DFT results

| formula | symmetry | method | remark | energy of mixing ΔE$_{mix}$ (reference states: BiCrO$_3$ and SbCrO$_3$, both in space group R32) [meV per atom] |
|---|---|---|---|---|
| rhombohedral BiSbCr$_2$O$_6$ | R3, no. 146 | PBE+U | doubtful: it includes the strain energy of another functional's geometry | -1.760 |